Simulation summary

At the r2SCAN+rVV10 level, RbVPS5 (C2/m) shows a net magnetization of 0.1 Bohr magnetons per atom. At the DFT-r2SCAN level, tetragonal Co1 La2 N1 Pt1 (P4/mmm, #123) shows a net magnetization of 0.0 Bohr magnetons per atom. According to DFT-r2SCAN, triclinic Nb6 V2 W1 (P-1, #2) has a net magnetization of 0.0 Bohr magnetons per atom. According to r2SCAN+rVV10, Tl3CrSb2Te6 (C2/m) has a net magnetization of 0.3 Bohr magnetons per atom. At the DFT-r2SCAN level, tetragonal Co2 Te1 Y5 (I4/mcm, #140) shows a net magnetization of 0.0 Bohr magnetons per atom. At the r2SCAN+U level, monoclinic Cs1 Mo1 O8 P2 (P2$_{1}$/c, #14) shows a net magnetization of 0.0 Bohr magnetons per atom. According to DFT-r2SCAN, hexagonal Fe6 Ge6 Ti1 (P6/mmm, #191) has a net magnetization of 0.0 Bohr magnetons per atom. At the DFT-r2SCAN level, Sc5Sn4 (P63/mcm) shows a net magnetization of 0.0 Bohr magnetons per atom. At the DFT-r2SCAN level, Sc5MgGa3 (P63/mcm) shows a net magnetization of 0.0 Bohr magnetons per atom. According to DFT-r2SCAN, rhombohedral Mn1 Se6 V3 (R3, #146) has a net magnetization of 1.0 Bohr magnetons per atom. Measurements on B1 Mn1 (Pnma) find a saturation moment per atom of 0.96 μB (extrapolated to 0 K). At the DFT-r2SCAN level, tetragonal B1 Mn1 (I4$_{1}$/amd, #141) shows a net magnetization of 1.1 Bohr magnetons per atom. According to r2SCAN+U, monoclinic Ac1 Cr1 O6 Ru1 (C2, #5) has a net magnetization of 0.0 Bohr magnetons per atom. At the DFT-r2SCAN level, Sr3CePu2N6 (C2/m) shows a net magnetization of 0.7 Bohr magnetons per atom. According to r2SCAN+U+rVV10, monoclinic Cl5 Co1 Rb2 (P2/m, #10) has a net magnetization of 0.0 Bohr magnetons per atom. According to DFT-r2SCAN, triclinic Ti3 V1 W1 (P-1, #2) has a net magnetization of 0.0 Bohr magnetons per atom. At the r2SCAN+U level, monoclinic Ba2 Ir3 Ni1 O12 (C2/m, #12) shows a net magnetization of 0.0 Bohr magnetons per atom.